Boltzmann equation in PET-MAD, on a structure that the potential relaxed and DFT didn't gives RbBaI3 [R3c] (temperature: 300) an average phonon broadening relative to mode frequency at 300 K from the BTE with a machine-learning force field of 15.80 %.
Boltzmann equation in PET-MAD, on a structure that the potential relaxed and DFT didn't gives ordered Cs0.5Li0.5N3 [I-42d, No. 122] (temperature: 300) an average phonon broadening relative to mode frequency at 300 K from the BTE with a machine-learning force field of 37.81 %.
Boltzmann equation in PET-OMat, on a structure that the potential relaxed and DFT didn't predicts that RbKW6Br3Cl11 [R3] (temperature: 300) has an average phonon broadening relative to mode frequency at 300 K from the BTE with a machine-learning force field of 13.09 %.
Boltzmann equation in PET-MAD, on a structure that the potential relaxed and DFT didn't predicts that Pb2MoO5 [C2/m, No. 12] (temperature: 300) has an average phonon broadening relative to mode frequency at 300 K from the BTE with a machine-learning force field of 25.43 %.
Boltzmann equation in PET-OMat, on a structure that the potential relaxed and DFT didn't gives FeO2H [I4/m] (temperature: 300) an average phonon broadening relative to mode frequency at 300 K from the BTE with a machine-learning force field of 26.92 %.
Boltzmann equation in PET-MAD, on a structure that the potential relaxed and DFT didn't gives KAsOF2 [Pnma, No. 62] (temperature: 300) an average phonon broadening relative to mode frequency at 300 K from the BTE with a machine-learning force field of 10.75 %.
Boltzmann equation in PET-MAD, on a structure that the potential relaxed and DFT didn't gives LiZnAuSnTe4 [I-4, No. 82] (temperature: 300) an average phonon broadening relative to mode frequency at 300 K from the BTE with a machine-learning force field of 20.54 %.
Boltzmann equation in PET-MAD, on a structure that the potential relaxed and DFT didn't gives GeIr2Te3 [P21, No. 4] (temperature: 300) an average phonon broadening relative to mode frequency at 300 K from the BTE with a machine-learning force field of 0.27 %, a coherence (tunnelling) conductivity normalised to total κ_L at 300 K (BTE, MLIP force constants) of 0.45 %, a relative contribution of four-phonon processes to the scattering of heat-carrying modes at 300 K, from the Boltzmann transport equation with a machine-learned potential of 2.4 % and a phonon mean-free-path at a normalised accumulated thermal conductivity of 0.5 at 300 K (Peierls–Boltzmann equation, ML interatomic potential) of 90.1 nm.
Boltzmann equation in PET-OMat, on a structure that the potential relaxed and DFT didn't predicts that CrF2 [P42/mnm] (temperature: 300) has an average phonon broadening relative to mode frequency at 300 K from the BTE with a machine-learning force field of 3.37 %, a coherence (tunnelling) conductivity normalised to total κ_L at 300 K (BTE, MLIP force constants) of 4.10 %, a relative contribution of four-phonon processes to the scattering of heat-carrying modes at 300 K, from the Boltzmann transport equation with a machine-learned potential of 18.8 % and a phonon mean-free-path at a normalised accumulated thermal conductivity of 0.5 at 300 K (Peierls–Boltzmann equation, ML interatomic potential) of 12.7 nm.
Boltzmann equation in PET-MAD, on a structure that the potential relaxed and DFT didn't gives Cs2KSb [F-43m, No. 216] (temperature: 300) an average phonon broadening relative to mode frequency at 300 K from the BTE with a machine-learning force field of 24.43 %.
Boltzmann equation in PET-OMat, on a structure that the potential relaxed and DFT didn't predicts that CeMo2O8 [P213, No. 198] (temperature: 300) has an average phonon broadening relative to mode frequency at 300 K from the BTE with a machine-learning force field of 15.83 %.
Boltzmann equation in PET-OMat, on a structure that the potential relaxed and DFT didn't gives Nd3Ni2Sb3O14 [C2] (temperature: 300) an average phonon broadening relative to mode frequency at 300 K from the BTE with a machine-learning force field of 2.91 %, a coherence (tunnelling) conductivity normalised to total κ_L at 300 K (BTE, MLIP force constants) of 15.50 %, a relative contribution of four-phonon processes to the scattering of heat-carrying modes at 300 K, from the Boltzmann transport equation with a machine-learned potential of 6.2 % and a phonon mean-free-path at a normalised accumulated thermal conductivity of 0.5 at 300 K (Peierls–Boltzmann equation, ML interatomic potential) of 35.6 nm.
Boltzmann equation in PET-MAD, on a structure that the potential relaxed and DFT didn't predicts that Tl4BaTe3 [P4/ncc, No. 130] (temperature: 300) has an average phonon broadening relative to mode frequency at 300 K from the BTE with a machine-learning force field of 7.04 %.
Boltzmann equation in PET-OMat, on a structure that the potential relaxed and DFT didn't predicts that MgNiO2 [R-3m] (temperature: 300) has an average phonon broadening relative to mode frequency at 300 K from the BTE with a machine-learning force field of 1.34 %, a coherence (tunnelling) conductivity normalised to total κ_L at 300 K (BTE, MLIP force constants) of 1.61 %, a relative contribution of four-phonon processes to the scattering of heat-carrying modes at 300 K, from the Boltzmann transport equation with a machine-learned potential of 6.9 % and a phonon mean-free-path at a normalised accumulated thermal conductivity of 0.5 at 300 K (Peierls–Boltzmann equation, ML interatomic potential) of 30.7 nm.
Boltzmann equation in PET-MAD, on a structure that the potential relaxed and DFT didn't gives K3SnB12Cl15 [R3, No. 146] (temperature: 300) an average phonon broadening relative to mode frequency at 300 K from the BTE with a machine-learning force field of 14.20 %.
Boltzmann equation in PET-MAD, on a structure that the potential relaxed and DFT didn't gives K4Al2O5 [P21/c, No. 14] (temperature: 300) an average phonon broadening relative to mode frequency at 300 K from the BTE with a machine-learning force field of 9.94 %.